Calculated properties

- tetragonal pentavanadium trisilicide: r2SCAN ρ_calc 5.48 g/cm^3, decomposition energy ΔEd (compound minus competing phases) -74 meV per atom, cohesive energy 5.28 eV/atom, DOS at the Fermi level 0.58 per eV per atom; vs observed: density = 5.27 g/cm³ (specific gravity)